Simulation summary

r2SCAN+rVV10 gives PtIn2Se5 (space group I41/amd) an average volume per atom of 25.4 A^3/atom.
r2SCAN gives Zr2TiNbSb2 (space group Immm, orthorhombic) a magnetic moment per atom of 0.00 μ_B/atom.
r2SCAN+U predicts that CuHgO2 (space group P21/c, monoclinic) has a maximum atomic magnetic moment μ_max of 0.65 μB, a Js of 0.00 T and a FM stabilisation energy against the most favourable competing order of -15.3 meV per magnetic atom.
r2SCAN predicts that Ba2GaO3 (space group Cmc21, orthorhombic) (remark: the magnetic order is undecided) has a magnetic moment per atom of 0.08 μ_B/atom.
r2SCAN+rVV10 gives FeInIrS5 (space group C2/m) a calculated density of 5.54 g/cm^3, a decomposition energy (negative if stable) of 96 meV atom⁻¹ and an energy of cohesion of 4.34 eV per atom.
r2SCAN+rVV10 gives Nb2S5 (space group C2/m, monoclinic) a calculated density of 4.07 g/cm^3, a decomposition energy (negative if stable) of 25 meV atom⁻¹, an energy of cohesion of 5.19 eV per atom and a Fermi-level density of states of 0.23 per eV per atom.
r2SCAN+U+rVV10 gives Bi2NiHfO6 (space group Pc, monoclinic) a calculated density of 9.53 g/cm^3 and a decomposition energy (negative if stable) of 43 meV atom⁻¹.
r2SCAN+rVV10 gives AgP (space group C2/m, monoclinic) (no spin) an average volume per atom of 18.3 A^3/atom.